According to MVS, LiCdAlTe₃ (#8) has an electron band mass of 0.36 m_0.

At the HSE06+D3 level, PN₉ (#148) shows an electron band mass of 1.70 m_0.

According to MN15-L, Cd₃MgS₂Te₂ (#25) has an electron band mass of 0.15 m_0.

At the r2SCAN+rVV10 level, C₁₀H₄Br₂N₄S₄ (#14) shows an electron band mass of 1.72 m_0.